Crystal & Symmetry & System & lab value & Functional & Remark & Result \\
\hline
orthorhombic yttrium orthotantalate & Cmmm, No. 65 & - & YTaO4 (M fergusonite (monoclinic)): highest zone-centre phonon 825 cm⁻¹ (Raman-active modes only, Raman spectroscopy) & PBEsol & without LO-TO splitting & maximum zone-center phonon frequency (no LO-TO splitting) 803 cm-1 \\
hexagonal YLuRu$_{6}$C$_{4}$ & P6/mmm, No. 191 & under biaxial strain of +1.5% in the (0001) plane & - & PBEsol & - & N(E) within ~0.4 eV of E$_{F}$ 0.466 states/eV per atom; elastic strain energy 7.747 meV per atom; half-trace of the in-plane stress tensor (compression negative) 7.129 GPa \\